First-principles data

KLaTeSe (space group R3m, No. 160)
functional: r²SCAN+rVV10
calculated Eg^dir: 2.51 eV
calculated band gap with SOC: 1.82 eV

PdPt3Cu2 (space group Fddd)
functional: r2SCAN
optical absorption per unit volume of a small spherical particle in water between 400 and 700 nm: 14 μm²/μm³
optical absorption per unit volume of a small spherical particle in water between 700 and 1350 nm: 2.6 μm²/μm³

La3Ga4Al4 (space group Immm, No. 71)
functional: r2SCAN
density of electronic states at εF: 0.31 per eV per atom

Al2Si2O5(OH)4 (space group Cc, No. 9)
functional: r2SCAN
r²SCAN energy gap without spin-orbit interaction: 5.85 eV

Rb3Ca2US6 (space group C2/m, No. 12)
functional: r²SCAN+rVV10
Rb 4p PDOS per atom integrated over occupied states: 6.0
occupied Rb 4p band centre relative to the VBM: -10.55 eV
U 6d PDOS per atom integrated over occupied states: 2.7
U 5f PDOS per atom integrated over occupied states: 2.8
occupied U 5f band centre relative to the VBM: -0.83 eV
S 3p PDOS per atom integrated over occupied states: 5.0

Ba6Ag2Al (space group Fmmm, No. 69)
functional: r²SCAN+rVV10
saturation magnetisation μ_0M_s: 0.001 T
spin polarization P at the Fermi energy: -3 %

Pd2GaAl (space group P21, No. 4)
functional: r2SCAN
bare plasma frequency ωpl: 4.30 eV
RMS Fermi velocity: 6.48 ×10⁵ m/s
ρ0λ product: 18.0 ×10⁻¹⁶ Ω m²
lowest plasma frequency ωp: 4.21 eV
maximum Drude plasma frequency: 4.38 eV
resistivity–mean free path product along the best axis: 17.4 ×10⁻¹⁶ Ω m²

Ni7Sn2SiP2 (space group I4/mmm, No. 139)
functional: r2SCAN
bare plasma frequency ωpl: 4.10 eV
RMS Fermi velocity: 5.44 ×10⁵ m/s
ρ0λ product: 17.1 ×10⁻¹⁶ Ω m²
lowest plasma frequency ωp: 1.78 eV
maximum Drude plasma frequency: 4.87 eV
resistivity–mean free path product along the best axis: 12.3 ×10⁻¹⁶ Ω m²

C12H13BrO3 (space group P21)
functional: r²SCAN+rVV10
average Bader volume per C atom: 8.7 Å³
average Bader volume per H atom: 6.1 Å³
average Bader volume per O atom: 14.7 Å³
average Bader volume per Br atom: 35.0 Å³

Sr4NF5 (space group Immm, No. 71)
functional: r2SCAN
conduction-band effective mass along a: 0.47 m0
electron mass parallel to the c-axis: 0.50 m0
conduction-band effective mass along b: 0.52 m0

CsPb2PuO6 (space group R3)
functional: r²SCAN shifted to the HSE06 gap
calculated optical absorption onset relative to Eg: 0.08 eV
direct absorption edge (α = 10 μm⁻¹): 3.29 eV
direct absorption coefficient at 589 nm: 0.00 per μm
ideal PCE at 0.5 μm absorber thickness (direct transitions only): 11.8 %

SrLuCuS3 (space group Cmcm)
functional: r2SCAN
conduction-band effective mass: 0.59 m0